DFT results

r2SCAN+U gives the barium uranium neptunium oxide Ba₃U₂NpO₉ in C2/m a formation energy of -3.44 eV per atom.
r²SCAN predicts that the Cr-Mn-Pt compound CrMn₂Pt in I4/mmm has a formation energy of -0.44 eV per atom.
r²SCAN predicts that the Ta-V-Ru compound TaV₂Ru in F4̄3m has a formation energy of -0.29 eV per atom.
r²SCAN gives NaP5 in Pnma a formation energy of -0.25 eV per atom.
r²SCAN gives Ru2NbSn in I4/mmm a formation energy of -0.31 eV per atom.
r²SCAN predicts that the Sc-Rh-Cu-Al compound ScRh₄CuAl₂ in P4/mmm has a formation energy of -0.89 eV per atom.
r2SCAN+rVV10 predicts that the cesium rubidium potassium chloride Cs₃Rb₄KCl₈ in R3̄m has a formation energy of -2.28 eV per atom.
r²SCAN predicts that Fr₄PdSi₂O₇ in P1̄ has a formation energy of -2.18 eV per atom.
r²SCAN gives Fe2NiIr6 in P42/mnm a formation energy of -0.06 eV per atom.
r²SCAN predicts that CoPd2Pt5 in Fmmm has a formation energy of -0.08 eV per atom.
r²SCAN gives the Ba-Ni-Au compound BaNiAu₁₁ in C2/m a formation energy of -0.20 eV per atom.
r²SCAN gives the calcium cadmium oxide CaCd₃O₄ in Pm3̄m a formation energy of -1.76 eV per atom.
r²SCAN predicts that Ca₂Yb(BO₃)₂ in C2/m has a formation energy of -3.04 eV per atom.
r2SCAN+rVV10 predicts that HfTiN₂Br₂ in Pmm2 has a formation energy of -1.76 eV per atom.
r²SCAN gives HfNb3Ru4 in Pmmm a formation energy of -0.37 eV per atom.
r2SCAN+rVV10 gives C₄H₁₄Na₂O₉S₄ in Pc a formation energy of -0.88 eV per atom.